Computed values

1. cubic NbMnRhAl (F-43m): r2SCAN mean atomic volume 13.9 Å³ per atom
2. orthorhombic Cr2TaMoC4 (Pmm2): HSE06 calculated bandgap 0.00 eV
3. tetragonal Fe5Co2Pd (I-4m2), ε_biax = +1% in the (001) plane: r2SCAN magnetic moment per atom 2.23 μ_B/atom
4. triclinic ordered CuSn0.5Si0.5Br6 (P-1): PBEsol mean atomic volume 29.9 Å³ per atom
5. C16H10ZnN4S4 (C2): r2SCAN+D3(BJ)-ATM hole effective mass mh* harmonically averaged over directions 4.209 m0
6. tetragonal Rb2SBr4 (I4/mmm), strained +4.5% in shear between [100] and [001]: G0W0+BSE binding energy Eb of the lowest-energy direct exciton 2.040 eV
7. tetragonal Au2AgSb (P4/mmm): WC calculated bandgap 0.00 eV
8. Ca4Zr3O10 (I4/mmm): HSE06 lowest photon energy hν with α ≥ 10 μm⁻¹ 5.870 eV, reflectance at 589 nm 10.54 %, real part of the complex refractive index at 589 nm 1.961, extinction coefficient k at 589 nm 0.000, real part of the complex refractive index at 193 nm 2.722, extinction coefficient k at 193 nm 0.446
9. Zr3Ti3Pb2 (P-6m2): PBEsol electronic DOS in a window of about ±0.2 eV centered on the Fermi energy 1.040 states/eV per atom
10. rhombohedral elemental phosphorus (R-3m), input structure in space group R-3m: r2SCAN+D3(BJ) lattice parameter along the a axis 3.354 Å, unit-cell edge length c 21.97 Å, density 2.882 g/cm³, mean nearest-neighbour distance 2.253 Å, minimum P–neighbor distance d_min 2.253 Å [lab value: P (molecular P4): density = 1.82 g/cm³]
11. trigonal PtAu2InBi (P3m1): PBEsol mean atomic volume 24.0 Å³ per atom
12. triclinic C3H6N8 (P-1), under 1 GPa: r2SCAN+D3(BJ) (remark: without LO-TO splitting) highest phonon wavenumber at q = 0 (without LO–TO splitting) 3518 1/cm
13. β-H2NiO2: rev-vdW-DF2 lattice parameter along the a axis 3.143 Å, unit-cell edge length c 4.445 Å, density 4.049 g/cm³, mean nearest-neighbour distance 1.198 Å [lab value: a = 3.13 Å (hP3), density = 3.946 g/cm³ (β)]
14. hexagonal ScZrNi4Al2 (P-6m2): HSE06 bulk modulus B0 141 GPa
15. tetragonal Hg2MgSTe2 (I-4m2): HSE06 calculated bandgap 1.05 eV
16. orthorhombic carbon diselenide (Pbcn): HSE06+D3 density 2.749 g/cm³, mean nearest-neighbour distance 1.687 Å, lattice parameter along the a axis 6.308 Å, b lattice parameter 8.321 Å, unit-cell edge length c 7.822 Å, average distance from the Se site to its first coordination shell 1.687 Å